First-principles data

Ac4GeSe3 (I4/mmm) / r2SCAN+rVV10 / shear elastic modulus: 36 GPa / Young's modulus: 90 GPa
SrPd2Ga5 (Immm) / r2SCAN / shear elastic modulus: 37 GPa / Young's modulus: 97 GPa
RuPS (P2_1/c) / r2SCAN / shear elastic modulus: 129 GPa / Young's modulus: 315 GPa
Ba3Bi2Se6 (C2/m) / r2SCAN+rVV10 / shear elastic modulus: 20 GPa / Young's modulus: 53 GPa